When Sr2GeSe3 [C2/c] is calculated with r2SCAN+rVV10, the average QTAIM charge of Sr is 1.49 e, the average QTAIM charge of Ge is 0.75 e and the average QTAIM charge of Se is -1.24 e.
When TlPuO₃ [Fd3̄m, cubic] is calculated with r2SCAN+U, the site-projected magnetic moment of Pu is 2.80 μ_B and the site-projected magnetic moment of O is -0.07 μ_B.
We ran r2SCAN+rVV10 on Li(N₂H₄)₂(BH₄) [Pca2₁, orthorhombic] and found that its avg. Bader vol. (Li) is 3.3 Å³, its avg. Bader vol. (B) is 4.0 Å³, its avg. Bader vol. (N) is 14.1 Å³ and its avg. Bader vol. (H) is 6.1 Å³.
When C13H11FO4 [P-1] is calculated with r2SCAN+rVV10, the modulus of rigidity (G) is 6.3 GPa, the elastic modulus (E) is 16.4 GPa, the Poisson's ratio ν is 0.30, the ρ is 1.53 g cm⁻³, the bulk modulus of elasticity is 12.1 GPa and the elastic anisotropy (universal index) is 4.7.